{"formula": "polar orthorhombic hafnium oxide", "sg": "Pca21", "case": "Hf-site Ta neighboring Hf-site Al, charge +1, spin 1/2, about C1 symmetry, nucleus: O with 3 Hf at 2.02 to 2.22 Å, 2.68 Å from the atom with the most spin", "xc": "HSE06", "remark": "the electron may be partly the host's own", "a_iso(¹⁷O) [MHz]": -10.8, "A_dip(¹⁷O) (A∥ = A_iso + 2A_dip) [MHz]": -9.17, "¹⁷O NQCC [MHz]": 1.90, "asymmetry parameter of the electric-field-gradient (EFG) tensor": 0.44, "spin density integrated over the atom's Voronoi cell [electrons]": 0.051, "PAW-sphere s spin population of the atom [electrons]": 0.002}
{"formula": "MgO", "sg": "Fm-3m", "case": "Au on Mg's site, charge +2, spin 1/2, about D4h symmetry, nucleus: O with 1 Au at 2.02 Å and 5 Mg at 2.15 to 2.26 Å, 2.02 Å from the atom with the most spin, mean of 4 alike", "xc": "DD-PBE0 on HSE06 geometries", "a_iso(¹⁷O) [MHz]": -8.18, "A_dip(¹⁷O) (A∥ = A_iso + 2A_dip) [MHz]": -5.37, "¹⁷O NQCC [MHz]": -8.85, "spin density integrated over the atom's Voronoi cell [electrons]": 0.025}